Computed values

When P2Se (space group P21/m) (+1.5% biaxial strain in the (001) plane, other dimensions held) is calculated with rVV10, the energy difference ΔE with respect to the unstrained lattice is 3.184 meV/atom and the mean in-plane stress σ∥ (positive = tensile) is 1.453 GPa.

We ran PET-OMat-S (machine-learned potential) on CaZn2P2 (space group P-3m1) (biaxially strained by +3% in the (0001) plane) and found that its energy difference ΔE with respect to the unstrained lattice is 15.50 meV/atom and its mean in-plane stress σ∥ (positive = tensile) is 4.020 GPa.

We ran rVV10 on As2OSeS (space group P1) (-2.4% biaxial strain in the (010) plane, other dimensions held) and found that its energy difference ΔE with respect to the unstrained lattice is 4.579 meV/atom and its mean in-plane stress σ∥ (positive = tensile) is -1.502 GPa.

We ran PBEsol on AlNbO4 (space group Cmmm) (biaxially strained by -1% in the (100) plane) and found that its energy difference ΔE with respect to the unstrained lattice is 4.066 meV/atom and its mean in-plane stress σ∥ (positive = tensile) is -6.260 GPa.

When β-V2O5 (uniaxial [100] strain of +2.4%, laterally clamped) is calculated with rVV10, the energy difference ΔE with respect to the unstrained lattice is 3.090 meV/atom and the σ (uniaxial, tension positive) is 3.264 GPa.

We ran MACE-MPA-0 (machine-learned potential) on RhPt5 (space group Cmmm) (+3% biaxial strain in the (010) plane, other dimensions held) and found that its energy difference ΔE with respect to the unstrained lattice is 40.65 meV/atom and its mean in-plane stress σ∥ (positive = tensile) is 13.06 GPa.

When ordered Mg0.8Zn0.2Se (space group R3m) (under uniaxial strain of +3% in the [1-100] direction) is calculated with SevenNet-l3i5 (machine-learned potential), the energy difference ΔE with respect to the unstrained lattice is 3.885 meV/atom and the σ (uniaxial, tension positive) is 1.620 GPa.

When PdIn2 (space group I4/mcm) (biaxially strained by +1.6% in the (100) plane) is calculated with r²SCAN (remark: doubtful), the energy difference ΔE with respect to the unstrained lattice is 3.420 meV/atom.

When In3GaP3Sb (space group R3m) (under uniaxial strain of +1.5% in the [1-100] direction) is calculated with PBEsol, the energy difference ΔE with respect to the unstrained lattice is 1.536 meV/atom and the σ (uniaxial, tension positive) is 1.279 GPa.

When CdInAlSe3Te (space group P1) (under uniaxial strain of +1.2% in the [100] direction) is calculated with PBEsol, the energy difference ΔE with respect to the unstrained lattice is 0.342 meV/atom and the σ (uniaxial, tension positive) is 0.329 GPa.

When AgBi3S6 (space group P-1) (under uniaxial strain of +1.6% in the [010] direction) is calculated with LDA, the energy difference ΔE with respect to the unstrained lattice is 1.296 meV/atom and the σ (uniaxial, tension positive) is 1.119 GPa.

We ran r²SCAN on AlBN2 (space group R3m) (under uniaxial strain of -0.8% in the [0001] direction) and found that its energy difference ΔE with respect to the unstrained lattice is 1.176 meV/atom and its σ (uniaxial, tension positive) is -5.437 GPa.